Compound	Symmetry	System	Method	Remark	Result
ruthenium aluminide	Pm-3m	unsupported (110) film with a thickness of 1.05 nm, made, 5 atomic layers, with 7.9 F atoms/nm² adsorbed in an ordered layer on the top face	r²SCAN	this method missed its lab check on elements' work functions; magnetic here, unlike the bulk, perhaps spuriously	work function (mean of the top and bottom faces) 4.92 eV
gallium nitride	P63mc	substitutional Y on the Ga site at the (11-20) prismatic stacking fault, with a shift of 1/2[1-101], charge 0	r²SCAN	not checked against measurements	segregation energy (on the site nearest the fault plane, negative if bound) -0.351 eV
RuO4 on unpassivated NiSi(010) in Pnma notation (short axis = b)	-	coverage 0.89 per nm², reacted: split into RuO3 (on Ni and Si) and O (on Si), 1 Ru-O bond opened	rev-vdW-DF2	not checked against measurements; the thin slab distorts; the surface is metastable, as it has a lower form; other products may be lower	reactive adsorption energy from the gas (negative if exothermic) -7.16 eV
elementary step Al(CH3)Cl2* + * → Al(CH3)Cl* + Cl* on θ-CuAl2(001) with Al termination	-	-	r2SCAN+rVV10//rev-vdW-DF2	the same calculation in rev-vdW-DF2 missed its lab check	activation barrier from the adsorbed reactant 0.34 eV; energy of the transition state relative to the gas-phase reactant -1.30 eV